Calculated properties

We ran r2SCAN+rVV10 on Cs3YTh2S6 (space group C2/m) and found that its average QTAIM atomic volume of Cs is 35.4 Å³, its average QTAIM atomic volume of Y is 15.5 Å³, its average QTAIM atomic volume of Th is 22.4 Å³ and its average QTAIM atomic volume of S is 31.3 Å³.
When K3CaIrO6 (space group R-3c) is calculated with DFT (r2SCAN), the average QTAIM atomic volume of K is 19.3 Å³, the average QTAIM atomic volume of Ca is 12.9 Å³, the average QTAIM atomic volume of Ir is 10.0 Å³ and the average QTAIM atomic volume of O is 16.0 Å³.
When Y4Se3S (space group Cmmm) is calculated with DFT (r2SCAN), the average QTAIM atomic volume of Y is 16.0 Å³, the average QTAIM atomic volume of Se is 31.6 Å³ and the average QTAIM atomic volume of S is 27.5 Å³.
We ran DFT (r2SCAN) on Ca3Ni2Ge4 (calcium nickel germanide) (space group C2/m, No. 12) and found that its average QTAIM atomic volume of Ca is 13.8 Å³, its average QTAIM atomic volume of Ni is 16.7 Å³ and its average QTAIM atomic volume of Ge is 25.5 Å³.
When Ca2BiIrO6 (space group P21/c) is calculated with DFT (r2SCAN), the average QTAIM atomic volume of Ca is 11.8 Å³, the average QTAIM atomic volume of Bi is 16.9 Å³, the average QTAIM atomic volume of Ir is 11.6 Å³ and the average QTAIM atomic volume of O is 13.3 Å³.
When Ba2Pd4SnSb3 (barium palladium tin antimonide) (space group P-4m2, No. 115) is calculated with DFT (r2SCAN), the average QTAIM atomic volume of Ba is 25.9 Å³, the average QTAIM atomic volume of Pd is 22.5 Å³, the average QTAIM atomic volume of Sn is 23.7 Å³ and the average QTAIM atomic volume of Sb is 26.4 Å³.
When K5TaO5 (potassium tantalum oxide) (space group C2/c, No. 15) is calculated with DFT (r2SCAN), the average QTAIM atomic volume of K is 19.7 Å³, the average QTAIM atomic volume of Ta is 11.0 Å³ and the average QTAIM atomic volume of O is 18.2 Å³.
We ran DFT (r2SCAN) on Ni4IrSn intermetallic (space group C2/m, No. 12) and found that its average QTAIM atomic volume of Ni is 11.0 Å³, its average QTAIM atomic volume of Ir is 17.1 Å³ and its average QTAIM atomic volume of Sn is 14.2 Å³.
When LaZn3 intermetallic (space group Pmmn, No. 59) is calculated with DFT (r2SCAN), the average QTAIM atomic volume of La is 24.9 Å³ and the average QTAIM atomic volume of Zn is 19.4 Å³.
When MnInGaO4 (manganese indium gallium oxide) (space group Imma, No. 74) is calculated with r2SCAN+U, the average QTAIM atomic volume of Mn is 9.4 Å³, the average QTAIM atomic volume of In is 11.1 Å³, the average QTAIM atomic volume of Ga is 9.3 Å³ and the average QTAIM atomic volume of O is 13.2 Å³.
We ran DFT (r2SCAN) on ScHfZr14 intermetallic (space group Amm2, No. 38) and found that its average QTAIM atomic volume of Sc is 14.3 Å³, its average QTAIM atomic volume of Hf is 24.1 Å³ and its average QTAIM atomic volume of Zr is 23.9 Å³.
We ran DFT (r2SCAN) on Ca3Al3TaSi2O14 (space group P321) and found that its average QTAIM atomic volume of Ca is 12.3 Å³, its average QTAIM atomic volume of Al is 3.5 Å³, its average QTAIM atomic volume of Ta is 8.8 Å³, its average QTAIM atomic volume of Si is 2.8 Å³ and its average QTAIM atomic volume of O is 15.1 Å³.
When NiPdGe2 (nickel palladium germanide) (space group Pmn21, No. 31) is calculated with DFT (r2SCAN), the average QTAIM atomic volume of Ni is 12.4 Å³, the average QTAIM atomic volume of Pd is 16.6 Å³ and the average QTAIM atomic volume of Ge is 15.1 Å³.
When CaIrO3 (space group Pnma) is calculated with DFT (r2SCAN), the average QTAIM atomic volume of Ca is 10.8 Å³, the average QTAIM atomic volume of Ir is 12.3 Å³ and the average QTAIM atomic volume of O is 11.3 Å³.
We ran DFT (r2SCAN) on Li4Tl3Pb intermetallic (space group I4/mmm, No. 139) and found that its average QTAIM atomic volume of Li is 4.0 Å³, its average QTAIM atomic volume of Tl is 37.2 Å³ and its average QTAIM atomic volume of Pb is 40.7 Å³.
When La3Ru intermetallic (space group Cmcm, No. 63) is calculated with DFT (r2SCAN), the average QTAIM atomic volume of La is 31.9 Å³ and the average QTAIM atomic volume of Ru is 30.9 Å³.
We ran DFT (r2SCAN) on MgHf4Pd15 intermetallic (space group P4/mmm, No. 123) and found that its average QTAIM atomic volume of Mg is 5.6 Å³, its average QTAIM atomic volume of Hf is 12.4 Å³ and its average QTAIM atomic volume of Pd is 17.2 Å³.
We ran r2SCAN+U on Rb2CuF4 (rubidium copper fluoride) (space group Cmce, No. 64) and found that its average QTAIM atomic volume of Rb is 25.0 Å³, its average QTAIM atomic volume of Cu is 8.9 Å³ and its average QTAIM atomic volume of F is 14.7 Å³.
We ran DFT (r2SCAN) on SrRuZnP (space group P4/nmm) and found that its average QTAIM atomic volume of Sr is 20.7 Å³, its average QTAIM atomic volume of Ru is 16.6 Å³, its average QTAIM atomic volume of Zn is 29.1 Å³ and its average QTAIM atomic volume of P is 22.0 Å³.
We ran r2SCAN+rVV10 on C8H14AgNO5S (space group P-1, No. 2) and found that its average QTAIM atomic volume of Ag is 22.0 Å³, its average QTAIM atomic volume of C is 9.8 Å³, its average QTAIM atomic volume of O is 17.0 Å³, its average QTAIM atomic volume of N is 12.4 Å³, its average QTAIM atomic volume of H is 4.6 Å³ and its average QTAIM atomic volume of S is 5.1 Å³.
When Y3In2Ga3O12 (yttrium indium gallium oxide) (space group Ia-3d, No. 230) is calculated with DFT (r2SCAN), the average QTAIM atomic volume of Y is 12.3 Å³, the average QTAIM atomic volume of In is 11.3 Å³, the average QTAIM atomic volume of Ga is 8.9 Å³ and the average QTAIM atomic volume of O is 13.6 Å³.
When Sc4Mo2Si3C3 (space group C2/c, No. 15) is calculated with DFT (r2SCAN), the average QTAIM atomic volume of Sc is 10.2 Å³, the average QTAIM atomic volume of Mo is 14.0 Å³, the average QTAIM atomic volume of Si is 22.1 Å³ and the average QTAIM atomic volume of C is 13.4 Å³.
When LaNi2Zn intermetallic (space group R-3m, No. 166) is calculated with DFT (r2SCAN), the average QTAIM atomic volume of La is 23.1 Å³, the average QTAIM atomic volume of Ni is 16.4 Å³ and the average QTAIM atomic volume of Zn is 16.0 Å³.
When BaCePt2As2 (barium cerium platinum arsenide) (space group P-3m1, No. 164) is calculated with DFT (r2SCAN), the average QTAIM atomic volume of Ba is 26.2 Å³, the average QTAIM atomic volume of Ce is 19.6 Å³, the average QTAIM atomic volume of Pt is 25.5 Å³ and the average QTAIM atomic volume of As is 23.1 Å³.